Calculated properties

VZrS2 (Pmma) | SevenNet-l3i5 (machine-learned potential) | bulk elastic modulus 151 GPa